DFT results

When the (110) surface of Pb4CdS5 (I4) (6.5 Å film) is calculated with HSE, the surface formation energy is 0.16 J m-2.